Calculations on orthorhombic La2Ni5Cu5 (Amm2) with PET-OMat-S (machine-learned potential) yield a min. optical phonon freq. at Γ (imag. as negative) of 74.29 cm⁻¹.